{"formula": "(01-12) Sc4V2O9 surface", "sg": "P-3c1, trigonal", "xc": "r2SCAN+U", "adsorption energy for NH3 bound to a cationic metal or metalloid centre [eV]": -1.20}